cubic BaIrGa3 (space group Pm-3m); r2SCAN meta-GGA; mean atoms-in-molecules (AIM) basin volume for Ba: 28.1 Å^3; mean atoms-in-molecules (AIM) basin volume for Ir: 24.6 Å^3; mean atoms-in-molecules (AIM) basin volume for Ga: 20.4 Å^3